Crystal & Space group & System & Functional & Remark & Lowest principal value of the saddle's elastic dipole less the ground state's orientation average (positive if it expands the crystal) [eV] & Middle principal value of the saddle's elastic dipole less the ground state's orientation average (positive if it expands the crystal) [eV] & Highest principal value of the saddle's elastic dipole less the ground state's orientation average (positive if it expands the crystal) [eV] \\
\hline
3C-SiC & F$\bar{4}$3m & Au diffusing interstitially, path: the lowest for long-range travel, charge +1 & HSE06 & not checked against measurements & -10.4 & -4.4 & 22.3 \\